{"compound": "AlMe3 adsorbed on TiN(111), with a full layer of O in the places of the next N", "system": "coverage 1.08 per nm², intact", "method": "rev-vdW-DF2", "remark": "not checked against measurements; an idealized termination; at best metastable, as a reacted form is lower in r2SCAN+rVV10; a bond of the surface opens", "adsorption energy relative to ½ Al2Me6 [eV]": -0.46}
{"compound": "monoclinic HfO2", "system": "In at an interstitial site (In_i), lowest-energy state along the hop path", "method": "r2SCAN meta-GGA", "remark": "a rival form or path lies close; not checked against measurements", "relaxation volume (charge state +1, electron reservoir at the VBM) [Å3]": 16.7, "V_rel (q = +1, E_F = CBM) [Å3]": 17.6}